Simulation summary

r²SCAN run on ScSiW in No. 62 finished: volume = 16.8 Å³ per atom
r²SCAN run on calcium nitride fluoride in No. 166, (0001) surface (remark: may be polar) finished: surface energy = 1.24 J/m²
r²SCAN run on Y35BiMo6O72 in P1 finished: volume = 13.5 Å³ per atom
HSE run on Ag16B7Ga9Se32 in No. 82, NSP calculation finished: density = 5.73 g/cm³
HSEsol run on La2O24P4STa2Te in No. 1 finished: theoretical least direct gap = 4.10 eV, theoretical band gap with spin-orbit coupling = 4.07 eV, density = 4.02 g/cm³, energy above competing phases = 113 meV/atom
r²SCAN run on GePdS in No. 29 finished: volume = 17.3 Å³ per atom
r²SCAN run on Co3ErFe2 in No. 191 finished: energy of formation = -0.18 eV per atom
the study of adsorption in HSE06 (starting from r2SCAN+rVV10's structures) run on Cs2Ag2ZrTe4 in C222, (010) surface finished: adsorption energy of H by HSE06 = 1.47 eV
r²SCAN run on rock-salt TiN in Fm-3m, temperature: 300, grain: 5 finished: share of the heat-carrying phonons' scattering that is by four-phonon collisions at 300 K by the Boltzmann equation in r2SCAN = 21.8 %, free path beyond which half of the heat is carried at 300 K by the Boltzmann equation in r2SCAN = 262.1 nm
r²SCAN run on Tl2PbBi in P4mm, (110) surface finished: surface energy = 0.30 J/m²
GGA-PBEsol run on InPd7Sb16Sm8 in No. 119 finished: volume = 23.4 Å³ per atom
r²SCAN run on MgNi4Y in No. 216 finished: energy of formation = -0.34 eV per atom